Within PBEsol on r2SCAN+rVV10 geometries, a nonpolar o-phase (Pbcn) ZrO$_{2}$ (100) film with 6 layers of metal ions and vacuum on both sides (indexed on a 5.0 × 5.6 × 5.2 Å cell, with 1 × (O replaced by 2 F) on each face per 29 Å² cell) (remark: not checked against measurements) is found to have a total energy of the corresponding bulk phase relative to the bulk m-phase (P21/c) of 159.5 meV per cation.

a free-standing (001) film of 4 cation layers cut from polar orthorhombic (Pca21) HfO2 (polar axis c, 1×2 cell, with 1 × (O²⁻ added on the positive face and O²⁻ taken off on the negative face) per 52 Å² cell) was studied in one-shot HSE06 on r2SCAN+rVV10 orbitals and geometries (remark: not checked against measurements), where its total energy of the corresponding bulk phase relative to the bulk m-phase (P21/c) equals 71.9 meV per cation.